{"compound": "tetragonal Mg2ZnAs2P4", "space_group": "P-42m", "method": "GGA-PBE", "remark": "doubtful: the cell and its end members may not have kept one structure", "ΔH_mix relative to Mg3As2P4 (P-43m) and Zn3As2P4 (P-43m) [meV/atom]": 1.924}
{"compound": "tetragonal MgZn2As2P4", "space_group": "P-42m", "method": "GGA-PBE", "remark": "doubtful: the cell and its end members may not have kept one structure", "ΔH_mix relative to Mg3As2P4 (P-43m) and Zn3As2P4 (P-43m) [meV/atom]": 1.595}